According to HSE06, SrLaAgSeS2(010) surface [Cmcm, orthorhombic] (top layer Sr, then 2 S, from the bulk band edges) has an electron affinity (EA) of 1.51 eV.